According to optB88-vdW//rev-vdW-DF2, adsorbed HCO on Rh(111) (cyclopentadienyl precoverage 1.3 nm⁻²) (lateral cell area: 1.57 nm²) (remark: the same calculation in rev-vdW-DF2 missed its lab check on clean surfaces) has a formation energy (against CH4(g), H2O(g) and H2(g)) of 1.09 eV.
At the r²SCAN+rVV10 level, the reaction Y-O + HCl → Y-Cl + H-O of one molecule with one Y-O bond in Y2O3 (amorphous) (single representative site, r(Y–O) = 2.23 Å, 6 O on the attacked Y, 4 Y on the leaving O, angles to the bond 104°/110°/115°) (remark: a learned potential made the glass; other bonds change too; the molecule falls apart with no barrier; the attacked bond doesn't fully break; counted from a lower form of the glass) shows a zero-point correction to the reaction energy (from the free gas and the empty glass) of 0.15 eV.
According to DD-RSH-CAM, a Cd-on-Sb substitution in BiSbTe3 (space group P2/m, monoclinic) (alloy with ordered site occupancies) (remark: this method missed its lab check) has a highest stable charge of 0.00 e and a lowest stable charge of -1 e.
At the r²SCAN+rVV10 level, the band of the Si-O stretch of OH bonded to Si (mixed with the bend of OH bonded to Si; motion of the slab's own bonds; 5 modes per cell) at the reacting site before the step Hf-O-H* + AlMe3 → Hf-O-AlMe2* + CH4 (earlier: HfCl4 binds at O-H and loses Cl as HCl, then H2O replaces the grafted group's Cl with OH, releasing HCl (three times)) on (101) surface of α-cristobalite SiO2 with 4.9 Q³ silanols/nm² (A_cell = 1.6 nm²) (remark: such values missed their lab check in r2SCAN+rVV10) shows a harmonic wavenumber (intensity-weighted mean) of 930 cm-1 and a harmonic wavenumber with D in place of H of 917 cm-1.
At the RPBE//r²SCAN+rVV10 level, the reaction NH3(g) → NH2* + H* (dissociative adsorption) at the two atoms of one dimer (bare Si and bare Si) on 3C-SiC(001)-2×1 with H on all other surface sites (lateral cell area of 1.52 nm²) (remark: not checked against measurements) shows an adsorption energy before reaction (negative if bound) of -1.09 eV and a reaction energy (from the separated reactants to the product) of -2.66 eV.
According to DD-PBE0 on HSE06 geometries, the vacancy–Na complex (V_{Mg}–Na_{Mg}) in MgO (space group Fm-3m, cubic) (charge -1, spin 1, about C2v symmetry, nucleus: Mg with 6 O at 2.02 to 2.16 Å, 2.02 Å from the atom with the most spin, mean of 2 alike) (remark: the isotropic part lacks core polarization) has an isotropic ²⁵Mg hyperfine coupling a of 1.48 MHz and an axial ²⁵Mg hyperfine coupling b (A∥ = a + 2b) of -0.17 MHz.
According to TASK on r²SCAN geometries, Cd-doped cubic BN (F-43m) with 6.25% of the B sites substituted (5.3×10²¹ cm⁻³) (periodic charge-neutral doping, pristine r2SCAN lattice constants, SOC not included) (remark: not checked against measurements; its carriers are neither clearly free nor bound) has a magnetic moment per dopant of 0.98 μB, a magnetic moment on Cd of 0.13 μB and a magnetic moment on Cd's neighbors of 0.48 μB.
According to r²SCAN-D4//ωB97X-D3(BJ), the gas-phase protolysis Al(CH3)2Cl + CH3SH → Al(CH3S)(CH3)Cl + CH4 (remark: the same calculation in ωB97M-V missed its lab check on activation energies) has an activation enthalpy at 298 K (from separated reactants, singlet path) of -7.2 kJ/mol.
According to HSE06 on r²SCAN geometries, an O atom (bonded to 1 In, 2 Ga and 1 Zn; to 1 In, 1 Ga and 1 Zn without the defect; 3.64 Å from the defect) at an O vacancy (charge 0; the missing O was bonded to 2 Ga and 2 Zn; nearest metals Zn at 1.5 Å, Ga at 1.5 Å, Zn at 2.3 Å, Ga at 2.3 Å and Ga at 3.5 Å) in amorphous In-Ga-Zn oxide (In:Ga:Zn = 1:3:2) (remark: such values missed their lab check; a learned potential made the glass; the sign means little, as η is near 1) has a quadrupole coupling C_Q of ¹⁷O of -3.21 MHz.
At the PBE0-D3(BJ)//ωB97X-D3(BJ) level, the ionizing collision of an electron with a free TaCl4(NiPr2) molecule producing TaCl3(NiPr2) + Cl⁺ + 2e (remark: not checked against measurements) shows a thermochemical threshold energy at 0 K of 16.63 eV.
At the HSE06 level, Bi on Al's site in α-Al2O3 (space group R-3c) (charge +1, spin 1/2, about C3 symmetry, nucleus: O with 3 Al at 1.87 to 2.01 Å and 1 Bi at 2.22 Å, 2.22 Å from the atom with the most spin, mean of 3 alike) shows a net p spin on the atom (in its PAW sphere) of 0.050 electrons.
At the HSE06-D3(BJ)//r²SCAN+rVV10 level, the reaction O-H* + InMe3 → O-InMe2* + CH4 (first ligand exchange) on hydroxylated wurtzite ZnO(10-10), with 3.0 terminal OH, 3.0 bridging OH and 3.0 H2O per nm² (1.34 nm² cell) (remark: not checked against measurements) shows a reaction energy (from the separated reactants to the separated products) of -2.06 eV, a reaction energy (from the separated reactants to the adsorbed products, before desorption) of -2.29 eV and a desorption energy of the gaseous product of 0.23 eV.
At the r²SCAN level, an O atom (bonded to 2 In and 2 Zn; 2.79 Å from the defect) at interstitial H (charge -1; as H on metal; nearest metals Zn at 1.6 Å, Zn at 1.8 Å, Zn at 3.0 Å, Zn at 3.6 Å and Ga at 3.7 Å) in amorphous In-Ga-Zn oxide (In:Ga:Zn = 3:1:2) (remark: such values missed their lab check; a learned potential made the glass; usually not the lowest form at this charge; includes a lasting rearrangement of the glass; the sign means little, as η is near 1) shows a quadrupole coupling C_Q of ¹⁷O of 1.35 MHz and a field-gradient asymmetry η of 0.99.
At the PBEsol level, C incorporated interstitially at the interface of a commensurate heterostructure of tetragonal MoSi2(110) and N-terminated WC-type TaN(0001) (A = 0.71 nm² per solute, coincidence lattice of 4:9 surface meshes, azimuthal rotation 0.1°, TaN strained by 2.8% and 2.5%) (remark: the same calculation in r2SCAN missed its lab check; an idealized interface, with no sites tried inside the TaN; the fracture surfaces are metastable) shows a Rice-Wang change in the work of separation per solute atom (negative if embrittling) (solute on the TaN fracture surface) of 0.78 eV.
At the PBEsol ΔSCF on r²SCAN+rVV10 geometries level, a Cl atom (bonded to 2 Ir of the surface) of reacted SiMe2Cl2 (split into C2H6ClSi (on Ir and O) and Cl (on Ir)) on Ir(111) with one fcc-bound O atom per four top-layer Ir atoms (2×2 periodicity) (areal coverage of 0.98 per square nanometer) (remark: not checked against measurements; other products may be lower) shows a core-level Cl 2p3/2 binding-energy shift (relative to Cl bonded to Si in gaseous SiMe2Cl2, after adding the adsorbate-free surface's work function) of -1.79 eV.
At the HSE06 level, O vacancy with 2 added H atoms near the monoclinic HfO2(001)/amorphous SiO2 interface (d = 2.5 Å from interface 1 into m-HfO2) (remark: one site in one model) shows a net spin moment (charge state -1) of 1 μB and a largest Hirshfeld spin of one atom, on Hf (charge state -1) of 0.33 μB.
According to PBEsol on HSE06 geometries, a W-on-Hf substitution in ordered Hf0.5Zr0.5O2 (space group Pc, monoclinic) (polar orthorhombic phase, Hf and Zr in alternate (001) planes, charge 0, spin 1, about C1 symmetry, nucleus: O with 1 W at 2.08 Å, 2 Zr at 2.14 to 2.26 Å and 1 Hf at 2.26 Å, 2.08 Å from the atom with the most spin) has an isotropic ¹⁷O hyperfine coupling a of 1.27 MHz, an axial ¹⁷O hyperfine coupling b (A∥ = a + 2b) of 2.47 MHz, a quadrupole coupling eQVzz/h of ¹⁷O of -2.60 MHz and a net spin on the atom (in its Voronoi cell) of 0.066 electrons.
According to ωB97M-V/SMD//B3LYP-D4, H3PO4-promoted Si–O bond cleavage by water in the zirconium silicate cluster Si(OH)3-OZr(OH)3 in aqueous solution (associative attack at 1 molar etchant, with 3 more water molecules included explicitly) (remark: this method missed its lab check; the metal has fewer neighbors than in many solids, so may react far more easily than its film; the metal may hold too few waters; forms with a further bridge, which can be much lower, were left out) has a log10 of the Eyring rate per bond in s⁻¹ (25 °C, 1 mol/L of etchant) of -1.2.
According to ωB97M-V/C-PCM//B3LYP-D4, the aqueous cleavage of the Si-O bond of Si(OH)2-O in the ring Si(OH)2O(SiH2O) (a cluster model of strained SiO2) by F⁻ with NH4⁺ (1 M pre-complexed etchant, +3 explicit H2O, associative route) (remark: this method missed its lab check) has a Gibbs energy barrier at 25 °C (largest rise from the reactants or any minimum reached first) of 19.1 kJ/mol and a log10 of the Eyring rate per bond in s⁻¹ (25 °C, 1 mol/L of preassociated etchant) of 9.4.
According to HSE06, the Sc–Sc complex (Sc_{Al}–Sc_{Al}) in w-AlN (ground-state configuration in each charge state) (remark: its two charges lie on unlike sites or axes; not checked against measurements) has a transition level above the valence band top at a hydrostatic volume change of -1.5% (0/-1) of 5.263 eV, a transition level above the valence band top at a hydrostatic volume change of +1.5% (0/-1) of 5.159 eV, a transition level above the valence band top at -2% biaxial strain in the (001) plane (0/-1) of 5.339 eV, a transition level above the valence band top at +2% biaxial strain in the (001) plane (0/-1) of 5.037 eV, a transition level above the valence band top at -1% strain under uniaxial stress along [100] in the most favourable orientation (0/-1) of 5.227 eV and a transition level above the valence band top at +1% strain under uniaxial stress along [100] in the most favourable orientation (0/-1) of 5.176 eV.
According to r²SCAN, Nb diffusing by the vacancy mechanism in Al2Pt (space group Fm-3m, cubic) (occupying the Al lattice site, associated with a missing Al atom) has a Bader charge of Nb (at the transition state) of 1.23 e, a magnetic moment of Nb (at the transition state) of 0 μB, a relaxation volume (at the transition state) of -1.0 Å³, a shortest Nb-Pt distance (at the transition state) of 2.53 Å and a shortest Nb-Al distance (at the transition state) of 2.81 Å.
At the HSE06 level, interstitial oxygen near the interface of SiO2 on Si3N4 (1.4 Å from interface 2 in a-Si3N4, bonded to 2 Si for q = +2 and to 2 Si for q = -2) (remark: one site in one model; the glass itself may hold the carrier; includes a wider rearrangement of the stack; its depth differs with its charge; this method missed its lab check; includes rebonding) shows a vertical level above valence band of amorphous Si3N4 (charge +1 to 0) of 2.46 eV, a relaxation energy after the vertical transition (charge +1 to 0) of 1.70 eV, a vertical level above valence band of amorphous Si3N4 (charge 0 to +1) of -0.33 eV, a relaxation energy after the vertical transition (charge 0 to +1) of 1.09 eV and a mass-weighted displacement ΔQ between the charge states (+1/0) of 20.4 amu^½ Å.
At the r²SCAN on HSE06 geometries level, the Mn–F complex (Mn_{Ga}–F_{N}) in wurtzite GaN (space group P63mc, hexagonal) (charge +1, spin 5/2, about Cs symmetry, nucleus: Mn with 3 N at 2.02 to 2.03 Å and 1 F at 2.29 Å, part of the defect and with the most spin) (remark: not checked against measurements) shows a quadrupole coupling eQVzz/h of ⁵⁵Mn of 110 MHz.
At the rev-vdW-DF2 on r²SCAN+rVV10 geometries level, the reaction Te-O + HF → Te-F + H-O of one molecule with one Te-O bond in amorphous TeO2 (mean over 3 typical bonds) (remark: the same calculation in r2SCAN+rVV10 missed its lab check on reaction energies; a learned potential made the glass; many such bonds gave no path; at some sites the attacked bond doesn't fully break) shows a reaction energy (from the free gas and the empty glass, negative if favourable) of 0.04 eV.
At the ωB97M-V/C-PCM//B3LYP-D4 level, the reaction of aqueous OH⁻ with Si(SiH3)3-Cl (a cluster model of Si after halogen etching) that breaks the Si-Cl bond (1 M etchant, +6 explicit H2O, direct reaction, no adduct formed) (remark: this method missed its lab check; the change with temperature is unreliable; rough, as its top isn't a saddle) shows a log10 of the Eyring rate per bond in s⁻¹ (80 °C, 1 mol/L of etchant) of 6.7.
According to r²SCAN+rVV10, Hf0.5Zr0.5O2 (Pca2₁) (coherent with the (011) plane of the polar phase at -2% biaxial strain, in its own most stable orientation, one SQS supercell (Hf16Zr16O64)) (remark: not checked against measurements) has a calculated band gap of 4.57 eV.
At the B3LYP-D4/C-PCM level, the fourth transition state in the aqueous cleavage of the Si-N bond of SiF3-N(CH3)SiH3 (a cluster model of SiCN) by HF2⁻ (3 further explicit waters, etchant at 1 mol/L, associative path; at this point: Si-N breaks and H transfer) shows a Si-N distance (bond to the leaving group) of 3.134 Å and a magnitude of the imaginary frequency of 66 cm-1.
According to LDA, zinc-doped zinc blende BeO, 4.17 at.% on the cation sublattice (σ = 0, single SQS configuration, Be46Zn2O48) (remark: not checked against measurements) has a lattice constant a of 3.792 Å.
According to HSE06 ΔSCF, an O atom (bonded to 3 Zr at 2.09 to 2.21 Å; 2.5 Å from the defect's centre; 2.7 Å into the amorphous ZrO2 from the interface) at an O vacancy (charge -2; 4.2 Å into the amorphous ZrO2 from the interface) in a stack of a-ZrO2 on a-Al2O3 (remark: atoms' shifts narrowly missed their lab check; one small model of the interface) has a core-level O 1s binding-energy shift (relative to the same atom without the defect) of -0.47 eV.
According to r²SCAN+rVV10, the short-circuited Re/wz-ZnO/Re heterostructure with all layers (0001)-oriented (8 cation planes thick, hcp Re strained to fit the film, single domain, planes counted from the interface that the polarization points away from) (remark: not checked against measurements; an interface reacted) has an out-of-plane polar cation-anion offset in cation plane 7 of 0.64 Å and an out-of-plane polar cation-anion offset in cation plane 8 of 0.70 Å.
According to HSE06//r²SCAN+rVV10, initially bare monoclinic WO3(001), after replacing 0.9 O per nm² by 2 Cl each (1.08 nm² cell) has a shift of the vacuum level from the unmodified surface (against the potential deep in the slab) of 0.30 eV.
According to LAK + defect scattering theory, the vacancy–C complex (V_{Al}–C_{i}) in TiAl2 (space group Cmmm, orthorhombic) (vacant Al 4j position, a axis shorter than b) (remark: not checked against measurements) has a residual resistivity in the dilute limit (averaged over directions) of 32.6 μΩ cm per at.%.